## PdCu2Sn2 [P-6m2]
r2SCAN results
atomic volume: 18 Å³/atom

## TiVO₄ [Pnc2, orthorhombic]
r2SCAN results
magnetic moment: 0.2 μ_B/atom

## CuBiO₄ [I4̄, tetragonal]
LAK results
harmonic average of the effective mass of holes over crystal directions: 3.490 m0

## ScZn₂SbS₅O [P1, triclinic]
r2SCAN results
ΔEf: -1.0 eV atom⁻¹

## ordered Mg₀.₅Cd₀.₅I [P6₃/mmc, hexagonal]
HSE06 results
computed minimum direct band gap: 2.175 eV

## Mg₂Zn₃S₄Te [R3m, rhombohedral]
r2SCAN+D4 results
atomic volume: 22 Å³/atom

## MgCd4Te2Se3 [P1]
vdW-DF3-opt2 results
remark: doubtful: it includes the strain energy of another functional's geometry
ΔEf: -0.6 eV atom⁻¹

## Zr₃C₂Si [P6₃/mmc, hexagonal]
vdW-DF2 results
electronic density of states near the Fermi level (within about 0.4 eV): 0.319 states/eV per atom

## NaMgBN₂ [I4̄m2, tetragonal]
r2SCAN results
atomic volume: 15 Å³/atom

## BaMoAsO₆ [P312, trigonal]
vdW-DF2 results
computed band gap Eg: 0.0 eV

## ScAsSe₃ [P2₁/m, monoclinic]
r2SCAN results
computed band gap Eg: 0.9 eV

## Al₄P₂AsSb [R3m, rhombohedral]
PBEsol results
remark: doubtful: the gap is so narrow that the bands may be inverted
harmonic average of the effective mass of holes over crystal directions: 0.272 m0

## Nb4Pd [Fmmm]
WC results
electronic density of states near the Fermi level (within about 0.4 eV): 0.995 states/eV per atom

## KLaO2 [P63/mmc]
SevenNet-0 (machine-learned potential) results
Hill shear modulus: 28.22 GPa
Young's modulus E in the Hill approximation: 74.11 GPa
single-crystal elastic constant C11: 144.4 GPa
single-crystal elastic constant C12: 62.43 GPa
single-crystal elastic constant C13: 28.46 GPa
single-crystal elastic constant C33: 92.95 GPa

## Ti₂MoSi [Ama2, orthorhombic]
r2SCAN results
density ρ: 6.090 g/cm3
⟨dNN⟩: 2.517 Å
cell length a: 4.917 Å
b lattice parameter: 6.961 Å
cell parameter along the c axis: 7.003 Å
mean distance d_avg of the 14 nearest atoms from the Ti site: 2.868 Å

## Ba₅Mg [P6̄2m, hexagonal]
PBEsol results
ΔEf: 0.0 eV atom⁻¹

## SrPtSn₂Si [I4mm, tetragonal]
PBEsol results
single-crystal elastic constant C33: 123.6 GPa
single-crystal elastic constant C44: 38.97 GPa
Poisson's ratio from the Hill-averaged bulk and shear moduli: 0.311
longitudinal wave velocity of the polycrystalline aggregate: 3.974 km s⁻¹
polycrystalline transverse sound velocity: 2.080 km s⁻¹
elastic-constant Debye temperature TD: 243.8 K

## NaLuP2O6 [R3]
r2SCAN+D3(BJ)-ATM results
remark: without LO-TO splitting
highest-frequency Γ mode without LO–TO splitting: 1267 1/cm

## ordered Hg₀.₅Zn₀.₅Te [R3m, rhombohedral]
r2SCAN results
remark: without LO-TO splitting
highest-frequency Γ mode without LO–TO splitting: 170 1/cm

## Sr₂CdO₃ [P3̄m1, trigonal]
LAK results
ΔEf: -2.5 eV atom⁻¹

## Ba3Zn2 [P-3m1]
PBEsol results
remark: doubtful
phonon-induced electrical resistivity parallel to the basal plane at 300 K: 125.9 μΩ·cm
ρc (phonon-limited, 300 K): 177.6 μΩ·cm
electron-phonon coupling strength λ: 1.350
electron MFP at 300 K: 1.357 nm

## In₄LaY [F4̄3m, cubic]
WC results
incompressibility: 65 GPa

## YZr₂N₃ [P3̄m1, trigonal]
vdW-DF2 results
remark: without LO-TO splitting
highest-frequency Γ mode without LO–TO splitting: 440 1/cm

## SnGe₂O₆ [Ima2, orthorhombic]
HISS results
remark: without LO-TO splitting
highest-frequency Γ mode without LO–TO splitting: 1022 1/cm